Simulation summary

We ran DFT (r2SCAN) on Y3CuZn2 (#123) and found that its cell volume per atom is 22.0 Å³ per atom.
When NiGaAl (#216) is calculated with DFT (LDA), the cell volume per atom is 14.3 Å³ per atom.